Crystal; Symmetry; Method; Mean Si-site bond distance (CN = 4) [Å]
In2Si2O7; C2/m; GGA-PBE; 1.643
ordered Sn0.125Si0.875; Cm; GGA-PBEsol; 2.396